DFT results

AlB2-type scandium diboride [P6/mmm, No. 191]; PBEsol, quasi-harmonic to first order; orientationally averaged linear TEC α at T = 300 K (GGA-PBEsol) 5.9 ppm/°C; average linear thermal expansion coefficient from 300 to 1000 K calculated with PBEsol 7.9 ppm/°C; average Grüneisen parameter at 300 K (PBEsol) 1.25 [measured: linear thermal expansion coefficient = 7.1 10⁻⁶/K (293 to 873 K, average over directions)]
cubic CsPaO₃ [Pm3̄m, No. 221]; PBEsol, quasi-harmonic to first order; orientationally averaged linear TEC α at T = 300 K (GGA-PBEsol) 7.1 ppm/°C; average linear thermal expansion coefficient from 300 to 1000 K calculated with PBEsol 7.8 ppm/°C; average Grüneisen parameter at 300 K (PBEsol) 1.38